Computed values

orthorhombic AlCa4CdPt4 in Pmmn, 2/2 SL by PET-OMAD-S (machine-learned potential) => formation energy from the elements -0.87 eV/atom
monoclinic Hf2N2TiZr in Pm, 1/1 SL by DFT-LDA (remark: doubtful: it includes the strain energy of another functional's geometry) => formation energy from the elements -1.43 eV/atom
trigonal Bi2GeHf3Zr3 in P3, 2/2 SL by PET-MAD-S 1.6 (machine-learned potential) => formation energy from the elements -0.40 eV/atom
orthorhombic AuFe2Pd3 in Cmmm by GGA-PBEsol => formation energy from the elements -0.04 eV/atom
tetragonal CoGe2MoNiPd in P4mm, 1/1 SL by GGA-PBEsol => formation energy from the elements -0.25 eV/atom
B2 PdAl in Pm-3m by PET-OMat-S (machine-learned potential) => formation energy from the elements -0.87 eV/atom; vs observed: PdAl (phase not stated): formation enthalpy = -185 kJ/mol
cubic CdZr3 in Pm-3n by PET-OMAD-S (machine-learned potential) => formation energy from the elements -0.11 eV/atom
1T-NbS2 in P-3m1 by r²SCAN+D3(BJ) => formation energy from the elements -1.26 eV/atom; vs observed: NbS2 (phase not stated): formation enthalpy = -356 kJ/mol (298.15 K)
monoclinic Cu2ScSi2Zr in P21/m, 1/1 SL by vdW-DF-cx (remark: doubtful: it includes the strain energy of another functional's geometry) => formation energy from the elements -0.69 eV/atom
YPtPdIn in P63mc by TPSS (remark: doubtful: it includes the strain energy of another functional's geometry) => formation energy from the elements -0.88 eV/atom
tetragonal ordered Mg0.5Cd0.5Se in I-42d by GGA-PBEsol => formation energy from the elements -0.88 eV/atom
IrAl5 in P4/mmm by HSE06 hybrid DFT (remark: doubtful: it includes the strain energy of another functional's geometry) => formation energy from the elements -0.38 eV/atom
tetragonal HfIn3 in I4/mmm by TM (remark: doubtful: it includes the strain energy of another functional's geometry) => formation energy from the elements -0.18 eV/atom
tetragonal AlFe6NSc in P4/mmm, 2/2 SL by GGA-PBEsol => formation energy from the elements -0.26 eV/atom
rhombohedral AuBa4CuPt2 in R3m, 2/2 SL by PET-OMat-S (machine-learned potential) => formation energy from the elements -0.53 eV/atom
hexagonal CoMn3 in P-6m2 by MACE-MPA-0 (machine-learned potential) => formation energy from the elements -0.03 eV/atom